Computed values

| crystal | space group | theory | result |
|---|---|---|---|
| NbSi3CGe3 | Amm2, #38 | DFT (LDA) | electronic density of states near the Fermi level (within about 0.2 eV) 0.379 states/eV per atom |
| Mg4AlSn | P4/mmm, #123 | DFT-HSE06 | electronic density of states near the Fermi level (within about 0.2 eV) 0.264 states/eV per atom |
| LaGe | Pnma, #62 | DFT-r2SCAN | electronic density of states near the Fermi level (within about 0.2 eV) 0.775 states/eV per atom |
| YAu | Cmcm | vdW-DF-cx | electronic density of states near the Fermi level (within about 0.2 eV) 0.678 states/eV per atom; average vF 3.860 10⁵ m/s |